Calculated properties

ZrCu3S4 (space group P-43m), (001)-plane biaxial strain: -1.5%, cell clamped out of plane by TM => density of electronic states g(E) within roughly 0.2 eV on either side of the Fermi level 0.999 states/eV per atom
La5Ag4Al (space group P4/mmm) by DFT (PBEsol) => density of electronic states g(E) within roughly 0.2 eV on either side of the Fermi level 0.972 states/eV per atom